Compound  Symmetry  Theory  Density of states within about 0.2 eV of the Fermi energy [states/eV per atom]
Cu₂Pd₂Zn  #139  r2SCAN-L  0.249